{"compound": "VSiSe", "space_group": "P4/nmm", "method": "PBEsol+DMFT", "largest long-lived d-shell local moment in the paramagnetic state [μB]": 0.270, "instantaneous d-shell moment (maximum over sites) [μB]": 1.854, "ratio of the quasiparticle effective mass to the band mass": 1.296}
{"compound": "CO2", "space_group": "Pbcn", "system": "at 4 GPa", "method": "DD-r2SCANH", "computed bandgap [eV]": 11.64}
{"compound": "MgYCu2", "space_group": "P63/mmc", "method": "SevenNet-0 (machine-learned potential)", "remark": "without LO-TO splitting", "highest Γ-point phonon frequency [cm^-1]": 225}
{"compound": "Pb2CdSnS4", "space_group": "P4mm", "method": "PBE0", "computed minimum direct band gap [eV]": 1.062}